Simulation summary

Hf4CuNi3Ge8 (space group I-42m) by PET-OMat-S (machine-learned potential) => formation energy -0.49 eV/atom
Hf2Ti2SnS10 (space group C2/m, no. 12) by PET-MAD-S 1.6+D3(BJ) (machine-learned potential) => bulk modulus 38 GPa